Simulation summary

| compound | space group | case | functional | remark | work function [eV] |
|---|---|---|---|---|---|
| CaMgAu2 | - | (10-10) film, thickness t ≈ 9 Å (ordered-cell indices), Pd substitution at the outermost Au sites | vdW-DF-C09 | - | 2.81 |
| trigonal PdCo2NiGe2 | No. 156 | (11-20)-oriented surface, 8.0 Å thin film | EV93 | - | 4.17 |
| Au2In3 | P63/mmc | (0001) surface, 19.9 Å film | DFT (PBEsol) | - | 3.85 |
| tetragonal Rh2In2Sn | No. 127 | (100)-oriented surface, 7.1 Å thin film | r²SCAN+SOC | - | 4.54 |
| orthorhombic Ru3Rh | No. 44 | (100)-oriented surface, 8.1 Å thin film | SOGGA | - | 4.49 |
| Te2As2Se | - | neutral As-on-Se antisite in a sheet, 60-atom cell | DFT (PBEsol) | - | 4.92 |
| BaPtZn | P-6m2 | (11-20) surface, 17.5 Å film | r²SCAN+SOC | - | 2.77 |
| hexagonal IrZn2Ge | No. 194 | (0001)-oriented surface, 8.2 Å thin film | HSE06 hybrid DFT | - | 3.87 |
| Hf2Sn | - | (001) film, thickness ~14 Å, Nb replacing the outermost Hf atoms | DFT (PBEsol) | - | 3.75 |
| trigonal Rh3Zn2Sb | No. 164 | (11-20)-oriented surface, 4.3 Å thin film | HSE06 hybrid DFT | - | 4.64 |
| orthorhombic Ti3MoCo2Si3 | No. 38 | (010)-oriented surface, 10.7 Å thin film | r2SCAN meta-GGA | - | 4.08 |
| orthorhombic Ta4Pd | No. 69 | (010)-oriented surface, 9.0 Å thin film | r²SCAN+SOC | - | 4.68 |
| tetragonal CaMg5La2 | No. 139 | (100)-oriented surface, 7.4 Å thin film | r2SCAN meta-GGA | - | 3.17 |
| tetragonal CrNi2 | No. 139 | (001)-oriented surface, 10.7 Å thin film | DFT (PBEsol) | - | 4.58 |
| UIrSi3 | I4mm | (100) surface, 8.2 Å film | DFT (PBEsol) | - | 4.23 |
| TiAuAl | - | (11-20) film, thickness ~11 Å, Sn replacing the outermost Al atoms | rev-vdW-DF2 | - | 4.67 |
| CsCl-type CaPd | Pm-3m | (110) surface, 9.8 Å film | r2SCAN meta-GGA | - | 3.05 |
| tetragonal Ta5Mo4Ni | No. 123 | (101)-oriented surface, 9.4 Å thin film | r²SCAN+rVV10 | - | 3.67 |
| tetragonal YbPb | No. 123 | (101)-oriented surface, 8.3 Å thin film | HSE06 hybrid DFT | - | 3.55 |
| BaPb3 | - | (0001) film, thickness ~14 Å, In replacing the outermost Pb atoms | HISS | - | 3.18 |
| hexagonal Y3RuAl3Sn2 | No. 189 | (10-10)-oriented surface, 18.6 Å thin film | HSE03 | - | 3.32 |
| RhCo | - | (110) film, around 9 Å thick, {100} surface in the parent cubic setting, substitutional Nb on the outermost Co sites | r2SCAN meta-GGA | doubtful | 4.82 |
| ZrTiAg | - | (101) film, film thickness ~10 Å | HSE12 | - | 3.65 |
| tetragonal NbRh8 | No. 139 | (001)-oriented surface, 7.6 Å thin film | r²SCAN+rVV10 | - | 4.91 |
| tetragonal MgY2Ag | No. 123 | (110)-oriented surface, 7.8 Å thin film | r2SCAN meta-GGA | - | 3.51 |
| monoclinic MgHf2S4 | No. 12 | (001)-oriented surface, 11.0 Å thin film | r2SCAN meta-GGA | - | 4.81 |
| tetragonal Ni2AuCu | No. 99 | (110)-oriented surface, 5.7 Å thin film | HSEsol | doubtful | 4.63 |
| orthorhombic InAu2Sb | No. 59 | (100)-oriented surface, 6.5 Å thin film | DFT (PBEsol) | - | 4.60 |
| tetragonal MgHfBi | No. 129 | (100)-oriented surface, 10.8 Å thin film | vdW-DF3-opt1 | - | 4.08 |
| tetragonal AuIn8 | No. 139 | (101)-oriented surface, 8.2 Å thin film | HSE06 hybrid DFT | - | 3.91 |
| Ni2CuIn2 | - | (11-20) film, thickness t ≈ 8 Å (ordered-cell indices), Sn substitution at the outermost In sites | r2SCAN meta-GGA | - | 4.58 |
| tetragonal ZnSnBi2 | No. 122 | (110)-oriented surface, 9.1 Å thin film | r²SCAN+SOC | - | 4.20 |